Computed values

Formula; Symmetry; Case; Functional; Result
orthorhombic La3CrS6; Pnnm; (001)-oriented surface; r²SCAN; specific surface energy 0.84 J m-2
tetragonal BaRh2Sb2; I4/mmm; spin-orbit: if heavy; Eliashberg theory (on r2SCAN's linear response, with PBEsol's spin-orbit correction); "ξ0 (clean limit, r2SCAN + any SOC correction) 486 nm; λ⟨ω²⟩ (r2SCAN, with any SOC correction) 77 meV²"
orthorhombic Ag3Au3In; Imm2; (110)-oriented surface; r²SCAN; work function 4.56 eV
κ-gallium oxide; Pna2_1; -; r2SCAN, for one domain at 0 K; absolute value of the piezoelectric charge constant d33 along the c axis 4.6 pC/N
ThPtSi3; I4mm; (112) surface; r²SCAN; specific surface energy 1.10 J m-2
cubic NaBi2NbO6; Pa-3; (210)-oriented surface; r2SCAN+U; specific surface energy 0.70 J m-2
rhombohedral Cs2NaPt3RhTe6; R-3m; temperature: 300, bands: hse06, carriers: holes, doping: 19; perturbation theory (r2SCAN); electronic dielectric constant supplied to AMSET 10.5
monoclinic Si3O6I; C2/m; -; r²SCAN; mean atomic volume 19.9 Å³/atom